DFT results

formula, symmetry, method, cell volume per atom [Å^3/atom]
Al4La, I4/mmm, DFT (PBEsol), 21
CdHgSTe, "R3m, No. 160", DFT (PBEsol), 30
Zr₂VC₃ (zirconium vanadium carbide), "I4/mmm, No. 139", PET-OMat-S (machine-learned potential), 12
Ca₂Pd₃Si (calcium palladium silicide), "R-3m, No. 166", SCAN, 18